Calculated properties

With LDA, we obtain for the (11-20) surface of ZnInAsSe [R3m] (12.5 Å film) an ionization potential (IP) of 5.36 eV.
Calculations on KMgCl3 [P4/mbm] with HSE06 yield a cell parameter a of 6.949 Å and a length of lattice vector c of 5.066 Å.
With PBEsol, we obtain for Zn_{Ga} (site 6 of 6) in monoclinic Ga6NP2As3 [Pm] (1-in-12 replacement) a ΔE_sub of 0.72 eV.
With HSE03, we obtain for Pd_{Ti} in δ-titanium(III) nitride (6.25% Pd doping) a mean density of states in a window of roughly ±0.4 eV centred on EF of 0.382 states/eV per atom.